Computed values

Formula & Case & Functional & Remark & Result \\
\hline
gaseous IrBr3⁺ & quartet, cation of: iridium tribromide & ωB97X-D3(BJ) & a ground state's spin is unsure & net Hirshfeld charge on the Ir atom 0.37 e; min. signed Hirshfeld charge on one Br atom 0.18 e; most positive Hirshfeld charge on a single Br atom 0.26 e; spin population (Hirshfeld) of the iridium atom 1.67; lowest Hirshfeld spin population on a single Br atom 0.44; maximum Hirshfeld spin population on a single Br atom 0.45 \\
gaseous IrCp(CO)(NH3)⁺ & doublet, cation of: ammine(carbonyl)(cyclopentadienyl)iridium & ωB97X-D3(BJ) & - & net Hirshfeld charge on the Ir atom 0.19 e; sum of Hirshfeld atomic charges over the C5H5 ligand 0.35 e; Hirshfeld fragment charge of CO 0.08 e; Hirshfeld charge on the NH3 ligand 0.38 e; spin population (Hirshfeld) of the iridium atom 0.57; cyclopentadienyl ligand spin population from Hirshfeld analysis 0.29 \\
gaseous Ir(EtCp)⁻ & quartet, anion of: (ethylcyclopentadienyl)iridium & ωB97X-D3(BJ) & - & net Hirshfeld charge on the Ir atom -0.43 e; Hirshfeld partial charge on the C5H4Et ligand -0.57 e; spin population (Hirshfeld) of the iridium atom 2.53; Hirshfeld spin population on the ethylcyclopentadienyl ligand 0.47 \\
gaseous Ir(OH)3⁺ & doublet, cation of: trihydroxoiridium & ωB97X-D3(BJ) & - & net Hirshfeld charge on the Ir atom 0.79 e; lowest Hirshfeld group charge among the hydroxyl ligands 0.06 e; highest sum of O and H Hirshfeld charges within one hydroxo ligand 0.08 e; spin population (Hirshfeld) of the iridium atom 0.85; minimum Hirshfeld spin population on an OH ligand 0.03; highest net Hirshfeld spin carried by any one hydroxo (OH) group 0.10 \\
gaseous IrF4⁻ & triplet, anion of: iridium tetrafluoride & ωB97X-D3(BJ) & - & net Hirshfeld charge on the Ir atom 0.29 e; q_Hirshfeld per F atom -0.32 e; spin population (Hirshfeld) of the iridium atom 1.60; Hirshfeld spin density on each fluorine atom 0.10 \\
gaseous Ir(OAc)3⁻ & doublet, anion of: tris(acetato)iridium & ωB97X-D3(BJ) & - & net Hirshfeld charge on the Ir atom 0.28 e; least positive Hirshfeld charge on one acetato ligand -0.47 e; most positive Hirshfeld charge on one acetato ligand -0.33 e; spin population (Hirshfeld) of the iridium atom 0.90; lowest Hirshfeld spin population on one acetato ligand 0.01; highest Hirshfeld spin population on one acetato ligand 0.04 \\
gaseous Ir(acac)3⁺ & doublet, cation of: tris(acetylacetonato)iridium & ωB97X-D3(BJ) & - & net Hirshfeld charge on the Ir atom 0.55 e; least positive Hirshfeld charge on one acetylacetonato ligand 0.13 e; most positive Hirshfeld charge on one acetylacetonato ligand 0.16 e; spin population (Hirshfeld) of the iridium atom 0.61; lowest Hirshfeld spin population on one acetylacetonato ligand 0.09; highest Hirshfeld spin population on one acetylacetonato ligand 0.15 \\
gaseous IrOF4⁻ & triplet, anion of: tetrafluorooxoiridium & ωB97X-D3(BJ) & - & net Hirshfeld charge on the Ir atom 0.57 e; net Hirshfeld charge on the O atom -0.24 e; q_Hirshfeld per F atom -0.33 e; spin population (Hirshfeld) of the iridium atom 1.07; spin population (Hirshfeld) of the oxygen atom 0.75; Hirshfeld spin density on each fluorine atom 0.04 \\
gaseous IrCl2⁺ & quintet, cation of: iridium dichloride & ωB97X-D3(BJ) & - & net Hirshfeld charge on the Ir atom 0.79 e; q_Hirshfeld per Cl atom 0.10 e; spin population (Hirshfeld) of the iridium atom 3.00; Hirshfeld spin density on each chlorine atom 0.50 \\
gaseous Ir(acac)(cod) & name: (acetylacetonato)(1,5-cyclooctadiene)iridium & ωB97X-D3(BJ) & - & net Hirshfeld charge on the Ir atom 0.20 e; Hirshfeld charge on the acac ligand -0.13 e; Hirshfeld charge on the 1,5-cyclooctadiene ligand -0.07 e \\
gaseous IrCl2(OH)⁻ & doublet, anion of: dichloro(hydroxo)iridium & ωB97X-D3(BJ) & - & net Hirshfeld charge on the Ir atom 0.02 e; min. signed Hirshfeld charge on one Cl atom -0.40 e; most positive Hirshfeld charge on a single Cl atom -0.33 e; Hirshfeld charge on the OH ligand -0.29 e; spin population (Hirshfeld) of the iridium atom 0.81; lowest Hirshfeld spin population on a single Cl atom -0.01 \\
gaseous Ir(MeCp)(C2H4)⁺ & doublet, cation of: (ethylene)(methylcyclopentadienyl)iridium & ωB97X-D3(BJ) & - & net Hirshfeld charge on the Ir atom 0.35 e; MeCp Hirshfeld charge 0.51 e; Hirshfeld fragment charge q(C2H4) 0.14 e; spin population (Hirshfeld) of the iridium atom 0.57; Hirshfeld spin population of the methylcyclopentadienyl group 0.24; Hirshfeld spin population on the ethylene ligand 0.19 \\
gaseous IrMe(CO)3 & name: tricarbonyl(methyl)iridium & ωB97X-D3(BJ) & - & net Hirshfeld charge on the Ir atom 0.01 e; charge on the methyl ligand from Hirshfeld population analysis -0.16 e; least positive Hirshfeld partial charge among the CO ligands -0.02 e; most positive carbonyl ligand charge (Hirshfeld) 0.08 e \\
gaseous IrCp(CO)(NCMe)⁻ & doublet, in loosely held pieces, anion of: (acetonitrile)(carbonyl)(cyclopentadienyl)iridium & ωB97X-D3(BJ) & - & net Hirshfeld charge on the Ir atom -0.12 e; spin population (Hirshfeld) of the iridium atom 0.70 \\
gaseous Ir(PF3)4⁺ & singlet, cation of: tetrakis(trifluorophosphine)iridium & ωB97X-D3(BJ) & - & net Hirshfeld charge on the Ir atom -0.19 e; Hirshfeld charge on each trifluorophosphine ligand 0.30 e \\
gaseous IrI(CO)2⁻ & doublet, anion of: dicarbonyliodoiridium & ωB97X-D3(BJ) & - & net Hirshfeld charge on the Ir atom -0.15 e; net Hirshfeld charge on the I atom -0.43 e; least positive Hirshfeld partial charge among the CO ligands -0.22 e; most positive carbonyl ligand charge (Hirshfeld) -0.20 e; spin population (Hirshfeld) of the iridium atom 0.56; spin population (Hirshfeld) of the iodine atom 0.11 \\
gaseous Ir(MeCp)⁺ & doublet, cation of: (methylcyclopentadienyl)iridium & ωB97X-D3(BJ) & - & net Hirshfeld charge on the Ir atom 0.46 e; MeCp Hirshfeld charge 0.55 e; spin population (Hirshfeld) of the iridium atom 0.76; Hirshfeld spin population of the methylcyclopentadienyl group 0.24 \\
gaseous IrS⁻ & triplet, anion of: iridium monosulfide & ωB97X-D3(BJ) & - & net Hirshfeld charge on the Ir atom -0.50 e; net Hirshfeld charge on the S atom -0.50 e; spin population (Hirshfeld) of the iridium atom 1.55; spin population (Hirshfeld) of the sulfur atom 0.45 \\
gaseous Ir(chd)⁻ & triplet, anion of: (1,3-cyclohexadiene)iridium & ωB97X-D3(BJ) & - & net Hirshfeld charge on the Ir atom -0.40 e; Hirshfeld charge on the 1,3-cyclohexadiene ligand -0.60 e; spin population (Hirshfeld) of the iridium atom 1.71; Hirshfeld spin population on the 1,3-cyclohexadiene ligand 0.29 \\
gaseous IrCl3⁻ & doublet, anion of: iridium trichloride & ωB97X-D3(BJ) & a ground state's spin is unsure & net Hirshfeld charge on the Ir atom 0.01 e; min. signed Hirshfeld charge on one Cl atom -0.35 e; most positive Hirshfeld charge on a single Cl atom -0.31 e; spin population (Hirshfeld) of the iridium atom 0.84; lowest Hirshfeld spin population on a single Cl atom -0.01; maximum Hirshfeld spin population on a single Cl atom 0.08 \\
gaseous Ir(CO)(NH3)⁺ & triplet, cation of: ammine(carbonyl)iridium & ωB97X-D3(BJ) & - & net Hirshfeld charge on the Ir atom 0.45 e; Hirshfeld fragment charge of CO 0.15 e; Hirshfeld charge on the NH3 ligand 0.40 e; spin population (Hirshfeld) of the iridium atom 1.96; integrated spin density on the CO ligand (Hirshfeld partitioning) 0.02; Hirshfeld spin population on the NH3 ligand 0.02 \\
gaseous IrO(OH)⁺ & doublet, cation of: hydroxooxoiridium & ωB97X-D3(BJ) & - & net Hirshfeld charge on the Ir atom 0.87 e; Hirshfeld partial charge on the terminal oxygen bound to the central iridium -0.01 e; Hirshfeld charge on the OH ligand 0.14 e; spin population (Hirshfeld) of the iridium atom 0.90; Hirshfeld Nα − Nβ for the terminal O on the central Ir 0.10; Hirshfeld Nα − Nβ for the hydroxo ligand 0.00 \\
gaseous IrCl(PF3)2 & name: chlorobis(trifluorophosphine)iridium & ωB97X-D3(BJ) & - & net Hirshfeld charge on the Ir atom -0.06 e; net Hirshfeld charge on the Cl atom -0.20 e; Hirshfeld charge on each trifluorophosphine ligand 0.13 e \\
gaseous IrMe2⁺ & triplet, cation of: dimethyliridium & ωB97X-D3(BJ) & - & net Hirshfeld charge on the Ir atom 0.70 e; Hirshfeld partial charge on each Me ligand 0.15 e; spin population (Hirshfeld) of the iridium atom 1.90; unpaired spin population on each methyl ligand from Hirshfeld analysis 0.05 \\
gaseous Ir(iPr-amd)(CO)2⁻ & doublet, anion of: dicarbonyl(N,N'-diisopropylacetamidinato)iridium & ωB97X-D3(BJ) & - & net Hirshfeld charge on the Ir atom -0.03 e; Hirshfeld charge on the N,N'-diisopropylacetamidinato ligand -0.41 e; stockholder (Hirshfeld) charge on each carbon monoxide ligand -0.28 e; spin population (Hirshfeld) of the iridium atom 0.32; Hirshfeld spin population on the N,N'-diisopropylacetamidinato ligand 0.17; Hirshfeld spin population on each CO ligand 0.26 \\
gaseous Ir(acac)(chd)⁺ & doublet, cation of: (acetylacetonato)(1,3-cyclohexadiene)iridium & ωB97X-D3(BJ) & - & net Hirshfeld charge on the Ir atom 0.47 e; Hirshfeld charge on the acac ligand 0.08 e; Hirshfeld charge on the 1,3-cyclohexadiene ligand 0.46 e; spin population (Hirshfeld) of the iridium atom 0.95; Hirshfeld spin population on the acetylacetonato ligand 0.04; Hirshfeld spin population on the 1,3-cyclohexadiene ligand 0.01 \\
gaseous IrCp(CO)(OH2)⁺ & doublet, cation of: aqua(carbonyl)(cyclopentadienyl)iridium & ωB97X-D3(BJ) & - & net Hirshfeld charge on the Ir atom 0.21 e; sum of Hirshfeld atomic charges over the C5H5 ligand 0.38 e; Hirshfeld fragment charge of CO 0.09 e; Hirshfeld charge on the aqua ligand 0.32 e; spin population (Hirshfeld) of the iridium atom 0.58; cyclopentadienyl ligand spin population from Hirshfeld analysis 0.28 \\
gaseous Ir(iPr-amd)(CO)2⁺ & doublet, cation of: dicarbonyl(N,N'-diisopropylacetamidinato)iridium & ωB97X-D3(BJ) & - & net Hirshfeld charge on the Ir atom 0.12 e; Hirshfeld charge on the N,N'-diisopropylacetamidinato ligand 0.67 e; stockholder (Hirshfeld) charge on each carbon monoxide ligand 0.11 e; spin population (Hirshfeld) of the iridium atom 0.20; Hirshfeld spin population on the N,N'-diisopropylacetamidinato ligand 0.75; Hirshfeld spin population on each CO ligand 0.02 \\
gaseous Ir(SiH3)⁺ & doublet, rearranged, cation of: (silyl)iridium & ωB97X-D3(BJ) & - & net Hirshfeld charge on the Ir atom 0.42 e; spin population (Hirshfeld) of the iridium atom 0.99 \\
gaseous Ir(C5Me5)(C2H4) & name: (ethylene)(pentamethylcyclopentadienyl)iridium & ωB97X-D3(BJ) & - & net Hirshfeld charge on the Ir atom 0.14 e; Hirshfeld charge on the pentamethylcyclopentadienyl ligand 0.10 e; Hirshfeld fragment charge q(C2H4) -0.23 e \\
gaseous IrCp(SMe2) & name: (cyclopentadienyl)(dimethyl sulfide)iridium & ωB97X-D3(BJ) & a ground state's spin is unsure & net Hirshfeld charge on the Ir atom -0.12 e; sum of Hirshfeld atomic charges over the C5H5 ligand -0.04 e; Hirshfeld charge on the dimethyl sulfide ligand 0.16 e \\
gaseous IrCl(CO)3⁺ & doublet, cation of: tricarbonylchloroiridium & ωB97X-D3(BJ) & - & net Hirshfeld charge on the Ir atom 0.32 e; net Hirshfeld charge on the Cl atom -0.04 e; least positive Hirshfeld partial charge among the CO ligands 0.21 e; most positive carbonyl ligand charge (Hirshfeld) 0.25 e; spin population (Hirshfeld) of the iridium atom 0.77; spin population (Hirshfeld) of the chlorine atom 0.19 \\